{"compound": "bare TiN(100)", "system": "tricarbonyl(trimethylenemethane)ruthenium adsorbed on a full inhibitor layer of HCOOH (bound by HCOOH → CHO2* + ½ H2; 5.6 per nm²), less one molecule per cell,, 1.78 nm² cell", "method": "r2SCAN+rVV10", "shortest distance from the molecule's O to the surface's Ti [Å]": 2.25, "height of the precursor's Ru above the undisturbed layer's top heavy atom [Å]": 2.5, "net Bader charge of the adsorbed molecule [e]": -0.02}